First-principles data

| Compound | System | Functional | Remark | Shortest nonbonded distance from adsorbate O to surface F [Å] | Largest change in O-O bond length on adsorption [Å] |
|---|---|---|---|---|---|
| O3 adsorbed on fluorinated α-Al2O3(0001), with 15.3 bridging F per nm² | coverage 0.73 per nm², intact | r2SCAN+rVV10 | - | 2.89 | 0.001 |
| O3 adsorbed on fluorinated rutile TiO2(110) with 5.2 terminal and 5.2 bridging F per nm² | molecular adsorption, coverage 0.87 nm⁻² | r2SCAN+rVV10 | the surface is metastable, as it has a lower form | 2.79 | 0.001 |